PBEsol on HSE06 geometries gives Nb on Hf's site next to a vacancy of O in monoclinic HfO2 (space group P21/c) (charge -3, spin 1, on the O site with 3 Hf at a mean 2.08 Å, about C1 symmetry, nucleus: Hf with 6 O at 2.06 to 2.36 Å, 2.87 Å from the atom with the most spin) (remark: hardly checked against measurements for such a metal; the ground state is unsure; the isotropic part lacks core polarization) an isotropic component of the ¹⁷⁷Hf hyperfine tensor of 1.29 MHz and a dipolar ¹⁷⁷Hf hyperfine coupling constant T (A∥ = a_iso + 2T) of 2.12 MHz.